First-principles data

According to r2SCAN ΔSCF, a Zn atom (neighbours O at 1.92, 2.08 and 2.13 Å; H at 1.63 Å; nearest metal Ga at 3.14 Å; 1.63 Å from the defect) at interstitial H (charge -1; as H on metal; nearest metals Zn at 1.6 Å, Ga at 1.9 Å, Zn at 2.7 Å, Zn at 3.0 Å and Zn at 3.6 Å) in amorphous InGaZnO4 (remark: not checked against measurements; a learned potential made the glass; usually not the lowest form at this charge; without the cell's charged background, about 0.2 eV higher per unit of positive charge) has a Zn 2p XPS binding energy shift vs. the mean over Zn atoms in the defect-free film of 0.07 eV.